DFT results

| formula | case | theory | remark | result |
|---|---|---|---|---|
| the reaction Ti(cyclo[CCHCHCHCH])Cl3* → TiCl3* + cyclo[CCHCHCHCH]* on Si-terminated TiSi(210) (axes b < c < a) | - | RPBE//rev-vdW-DF2 | this method puts whole depositions too far uphill; a bond is so stretched that an adsorbate may be little more than its pieces | reaction energy (each species adsorbed separately) -0.30 eV |
| elementary step C2H5* + * → CH3CH* + H* on RuAl(100) with Al termination | - | RPBE//rev-vdW-DF2 | not checked against measurements | reaction energy (each species adsorbed separately) 0.85 eV |
| CaMgSi2O6 (amorphous) | reaction Mg-O + H2O → Mg-OH + H-O of one molecule with one Mg-O bond, at one 1.97 Å bond picked as typical, with the attacked Mg bonded to 6 O, and the leaving O to 1 Si, 1 Mg and 1 Ca at angles of 101° and 129° to the bond | r2SCAN on r2SCAN+rVV10 geometries | the same calculation in r2SCAN+rVV10 missed its lab check on reaction energies; a learned potential made the glass; other bonds change too; the search is unsure in glasses with a metal; the attacked bond doesn't fully break | reaction energy (from the free gas and the empty glass, negative if favourable) 0.40 eV |
| amorphous SiN:H containing 20 at.% hydrogen (modeled as Si44N62H26) | reaction Si-N + NH3 → Si-NH2 + H-N of one molecule with one Si-N bond, one representative bond, d(Si–N) = 1.71 Å, forming ∠Si–N–Si = 111° and 131°, attacked Si bound to 4 N, leaving N to 3 Si | PBE0-D3(BJ) on r2SCAN+rVV10 geometries | the same calculation in r2SCAN+rVV10 missed its lab check on reaction energies; the glass is a bond-switching model; other bonds change too; the attacked bond doesn't fully break | reaction energy (from the free gas and the empty glass, negative if favourable) 2.04 eV |
| reaction cyclo[CCHCHCHCH]* → cyclo[CCCHCHCH]* + H* on Al-terminated γ-TiAl(110) | - | optB88-vdW//rev-vdW-DF2 | not checked against measurements | reaction energy (each species adsorbed separately) -1.06 eV |
| splitting of Al(CH3)2* into co-products Al(CH3)* and CH3* on the (10-15) face of ruthenium | - | rev-vdW-DF2 | this method puts whole depositions too far uphill | reaction energy (each species adsorbed separately) -0.45 eV |
| amorphous HfO2 surface with an OH density of 6.7 nm⁻² | reaction O-H* + SiMe2(nBu)(NMe2) → O-SiMe2(nBu)* + HNMe2 (SiMe2(nBu)(NMe2) = butyl(dimethylamino)dimethylsilane), surface cell area 1.19 nm² | rev-vdW-DF2//r2SCAN+rVV10 | not checked against measurements; one patch of a glass that a learned potential made | reaction energy (from the separated reactants to the adsorbed products) -1.82 eV; reaction energy (from the separated reactants to the separated products) -0.98 eV; desorption energy of the gaseous product 0.83 eV |
| Si0.5Ge0.5(100)-(2×1), with one Cl on each dimer atom | etch step (*Ge)(*Si)SiCl2 → the surface without it + SiCl2(g) (SiCl2 leaving; once the site has reacted with 1 Cl2), 1.22 nm² cell | RPBE//r2SCAN+rVV10 | not checked against measurements; includes the strain of a crowded layer; one random arrangement of the alloy | reaction energy (to the adsorbed products, before desorption) 0.29 eV |
| reaction Ti(Cp)* → Ti(cyclo[CCHCHCHCH])* + H* on N/Ti-terminated TiN(100) | - | RPBE//rev-vdW-DF2 | this method puts whole depositions too far uphill | reaction energy (each species adsorbed separately) 1.21 eV |
| W(110) surface reaction step WO2Cl2(s) + BH2(s) → WO2Cl(s) + BH2Cl(s), with (s) denoting an adsorbed surface species | - | rev-vdW-DF2 | this method puts whole depositions too far uphill; a pose with a barely broken bond is lower | reaction energy (each species adsorbed separately) 0.14 eV |
| NH2/NH3-terminated AlN(0001) (3:1 ratio, all topmost Al sites occupied) | etch step *Al + *NH2 + HI(g) → *Al-I + NH3(g) (HI turning NH2 into NH3), cell area 1.00 nm² | RPBE//r2SCAN+rVV10 | not checked against measurements; the polar slab has an unscreened field | reaction energy (from the separated reactants to the separated products, at the best site found) -0.17 eV; reaction energy (from the separated reactants to the adsorbed products, before desorption) 0.18 eV |
| pristine Mo(110) | reaction C4H10O3P* → C4H10O2P* + O* at a full inhibitor layer of butylphosphonic acid (bound by BuPO3H2 → PC4H10O3* + ½ H2; 5.9 per nm²), surface cell area 1.54 nm² | rev-vdW-DF2//r2SCAN+rVV10 | r2SCAN+rVV10 missed its lab check on layers' densities and losses; other bonds change too; the products may lie far above their lowest places | reaction energy (to the adsorbed products) 0.04 eV |
| SiN:H (Si-rich, amorphous, H content 13 at.%, model Si52N56H16) | reaction Si-Si + HF → Si-F + H-Si of one molecule with one Si-Si bond, arithmetic mean across 3 typical bonds | rev-vdW-DF2 on r2SCAN+rVV10 geometries | the same calculation in r2SCAN+rVV10 missed its lab check on reaction energies; the glass is a bond-switching model; many such bonds gave no path | reaction energy (from the free gas and the empty glass, negative if favourable) -0.61 eV |
| reaction C2H4* → CH2CH* + H* on Si-terminated ZrSi2(021) (axes c < a < b) | - | r2SCAN+rVV10//rev-vdW-DF2 | not checked against measurements | reaction energy (each species adsorbed separately) -0.31 eV |
| reaction Mo(CH3C(CH2)(CH3)N)* → Mo* + CH3C(CH2)(CH3)N* on Mo/N-terminated β-Mo2N(001) | - | RPBE//rev-vdW-DF2 | this method puts whole depositions too far uphill | reaction energy (each species adsorbed separately) 0.43 eV |
| adsorbed TaI2 + adsorbed H → adsorbed TaI + adsorbed HI on Al-terminated Al3Ta(110) | - | rev-vdW-DF2 | this method puts whole depositions too far uphill | reaction energy (each species adsorbed separately) 1.90 eV |
| fragmentation of surface-bound SiI2N(C(CH3)(NCH3))(CH3) into SiI2 and N,N'-dimethylacetamidinate (Me-amd) adsorbates on IrSi(011) with silicon termination (lattice constants b < a < c) | Me-amd: N,N'-dimethylacetamidinate | optB88-vdW//rev-vdW-DF2 | not checked against measurements | reaction energy (each species adsorbed separately) -0.34 eV |
| the reaction SiCl3I* → SiCl2I* + Cl* on Si-terminated NiSi2(111) | - | r2SCAN+rVV10//rev-vdW-DF2 | not checked against measurements | reaction energy (each species adsorbed separately) -1.22 eV |
| amorphous SiO2 surface with an OH density of 4.1 nm⁻² | reaction [C2H3O2]* + Ru(acac)2(CO)2 → [C2H3O2]Ru(acac)2(CO)* + CO (Ru(acac)2(CO)2 = bis(acetylacetonato)dicarbonylruthenium) at a full inhibitor layer of acetic acid (bound by AcOH + OH* → C2H3O2* + H2O; 3.4 per nm²), surface cell area 1.45 nm² | rev-vdW-DF2//r2SCAN+rVV10 | not checked against measurements; one patch of a glass that a learned potential made; the slab has a lower form | reaction energy (from the separated reactants to the adsorbed products) 0.61 eV |
| reaction CH2CHO* + O* → CH2CO* + OH* on the Ir(111) surface | - | rev-vdW-DF2 | not checked against measurements | reaction energy (each species adsorbed separately) -0.12 eV |
| amorphous Al2O3 surface with an OH density of 7.2 nm⁻² | reaction SnCl4 → SnCl3* + Cl*, surface cell area 1.11 nm² | r2SCAN+rVV10 | not checked against measurements; one patch of a glass that a learned potential made; other bonds change too; the slab has a lower form | reaction energy (from the separated reactants to the adsorbed products) -1.19 eV |
| pristine Co(0001) | reaction CoCp2 → Co(C5H5)* + C5H5* (CoCp2 = bis(cyclopentadienyl)cobalt) at a full inhibitor layer of bis(dimethylamino)dimethylsilane (bound by SiMe2(NMe2)2 → SiC6H17N2* + ½ H2; 0.7 per nm²), surface cell area 1.47 nm² | optB88-vdW//r2SCAN+rVV10 | not checked against measurements; the inhibitors move aside, over an unknown barrier | reaction energy (from the separated reactants to the adsorbed products) -2.54 eV |
| the reaction SiBrCl3* → SiBrCl2* + Cl* on Si-terminated tetragonal WSi2(112) | - | RPBE//rev-vdW-DF2 | not checked against measurements | reaction energy (each species adsorbed separately) -1.46 eV |
| reaction H2O* + Cl* → HCl* + OH* on the Rh(111) surface | - | RPBE//rev-vdW-DF2 | not checked against measurements | reaction energy (each species adsorbed separately) 1.52 eV |
| surface reaction SiI3N(CH3)2(a) → SiI2N(CH3)2(a) + I(a) on the Si termination of hexagonal MoSi2(10-11) | - | optB88-vdW//rev-vdW-DF2 | not checked against measurements; the surface itself rearranges | reaction energy (each species adsorbed separately) -1.43 eV |
| the reaction SiCl2CH3* → CH3* + SiCl2* on Cu(111) | - | rev-vdW-DF2 | not checked against measurements | reaction energy (each species adsorbed separately) 0.94 eV |
| amorphous TiO2 with 4.1 OH per nm² | reaction HfCpCl3 → Hf(C5H5)Cl2* + Cl* (HfCpCl3 = trichloro(cyclopentadienyl)hafnium), 1.46 nm² cell | r2SCAN+rVV10 | not checked against measurements; one patch of a glass that a learned potential made; the product is barely a minimum | reaction energy (from the separated reactants to the adsorbed products) -1.46 eV |
| amorphous Ta2O5 | reaction Ta-O + HF → Ta-F + H-O of one molecule with one Ta-O bond, lowest found in a search over such bonds | rev-vdW-DF2 on r2SCAN+rVV10 geometries | the same calculation in r2SCAN+rVV10 missed its lab check on reaction energies; a learned potential made the glass; the search is unsure in glasses with a metal; the attacked bond doesn't fully break | reaction energy (from the free gas and the empty glass, negative if favourable) -1.13 eV |
| amorphous hydrogenated silicon with 10 at.% hydrogen content (simulated as H12Si108) | reaction Si-Si + H2O → Si-OH + H-Si of one molecule with one Si-Si bond, cleaving one typical 2.35 Å bond, attacked Si 4-fold and leaving Si 4-fold coordinated by Si, angles to the bond at the leaving atom 98°, 100° and 102° | PBE0-D3(BJ) on r2SCAN+rVV10 geometries | the same calculation in r2SCAN+rVV10 missed its lab check on reaction energies; a learned potential made the glass; some cells of the glass have a lower form | reaction energy (from the free gas and the empty glass, negative if favourable) 0.68 eV |
| reaction Ti(N(CH3)2)Cl* → TiCl* + N(CH3)2* on Si-terminated C54-TiSi2(111) | - | optB88-vdW//rev-vdW-DF2 | this method puts whole depositions too far uphill | reaction energy (each species adsorbed separately) 0.02 eV |
| the reaction C2H6* → 2 CH3* on Si-terminated MnP-type RhSi(011) (axes b < a < c) | - | rev-vdW-DF2 | not checked against measurements | reaction energy (each species adsorbed separately) -0.80 eV |
| otherwise clean Si(001)-2×1, with one Ga atom just under the site | reaction H* + H* → H2(g) (recombinative desorption) at neighbouring atoms of two dimers in one row (Si-H and Si-H), 2.36 nm² cell | RPBE//r2SCAN+rVV10 | not checked against measurements; a bare dimer is flat rather than buckled in some state; other bonds change too | reaction energy (to the separated products) 1.39 eV |